Cu2Ba2O3 (C2/m) was studied in r2SCAN meta-GGA, where its static dielectric constant equals 10.0. Ag2Si2O5 (Pc) was studied in r2SCAN meta-GGA, where its static dielectric constant equals 8.4.